- orthorhombic Rb2NiTe2 (space group No. 71): PBE a 3.910 angstrom, lattice parameter b 8.181 angstrom, lattice constant c 10.91 angstrom, mass per unit volume 4.614 g/cm3, average nearest-neighbor distance 3.014 angstrom, shortest Rb nearest-neighbour distance 3.691 angstrom
- monoclinic ZrMoO5 (space group No. 6), (010) in-plane biaxial strain of +0.5%: PBE a 3.994 angstrom, lattice parameter b 3.792 angstrom, lattice constant c 6.625 angstrom, mass per unit volume 4.470 g/cm3, average nearest-neighbor distance 1.892 angstrom, shortest Mo nearest-neighbour distance 1.774 angstrom